Calculated properties

Crystal & Symmetry & Functional & Remark & CdIn$_{2}$SnAs$_{4}$–CdIn$_{2}$SnP$_{4}$ mixing energy (I$\bar{4}$2m endmembers as reference) [meV atom⁻¹] \\
\hline
monoclinic SnIn$_{2}$CdAs$_{3}$P & Cm, #8 & HSE & doubtful: it includes the strain energy of another functional's geometry & 2.491 \\